With r2SCAN meta-GGA, we obtain for orthorhombic Ag1 Ba2 Zn5 [Cmcm] a nearest neighbours (Zn–Zn) of 2.55 Å, a nearest neighbours (Ag–Zn) of 2.75 Å and a nearest neighbours (Ba–Zn) of 3.36 Å.